Rh in place of one Ir atom in the top plane of the Ir(100) surface was studied in rev-vdW-DF2 (remark: the real surface reconstructs, unlike this one), where its vertical position of Rh above the clean surface's outermost atoms equals 0.03 Å, its shift of Rh from its lattice site equals 0.03 Å, its d_min(Rh–Ir) equals 2.67 Å, its QTAIM charge of Rh equals 0.06 e and its maximum displacement of the host atoms equals 0.02 Å.

a single Rh dopant replacing a host atom 1.4 Å under the Mo(100) surface was studied in rev-vdW-DF2, where its vertical position of Rh above the clean surface's outermost atoms equals -1.20 Å, its shift of Rh from its lattice site equals 0.27 Å, its d_min(Rh–Mo) equals 2.66 Å, its QTAIM charge of Rh equals -0.80 e and its maximum displacement of the host atoms equals 0.36 Å.